Calculated properties

rMS-RPBEl run on PtAgCu (P3m1) finished: average DOS within approximately ±0.2 eV of the Fermi level = 0.349 states/eV per atom, Fermi-surface average of vF = 8.632 10⁵ m/s
WC run on MoAsP (C2/m) finished: average DOS within approximately ±0.2 eV of the Fermi level = 0.377 states/eV per atom
PBEsol run on YScTe (P4/nmm) (remark: doubtful: the average over energy may be far from the value at the Fermi level itself, and can even change the other way) finished: average DOS within approximately ±0.2 eV of the Fermi level = 0.907 states/eV per atom
LDA+SOC run on La4AuGa (P4/mmm) finished: average DOS within approximately ±0.2 eV of the Fermi level = 1.217 states/eV per atom